Formula; Case; Theory; Remark; Ru 3d5/2 core-level binding energy (CLBE, Fermi-level reference, aligned to one measured peak) [eV]; Ru 3d5/2 CLS relative to the substrate component [eV]
adsorbate-free Ru(0001); "surface Ru atom (bonded to 9 Ru, and to Cl of the adsorbate; level with the adsorbate-free surface's top heavy atom; one of 2 alike) beside the adsorbed product of the step BCl3 → BCl2* + Cl*, adsorption density 0.99 nm⁻²"; PBEsol ΔSCF on r2SCAN+rVV10 geometries; "its lab check passed, but had no case like this; the product may have lower forms"; 279.78; -0.21